Computed values

When MnSb4 in #69 is calculated with r2SCAN, the volume is 27 Å³ per atom.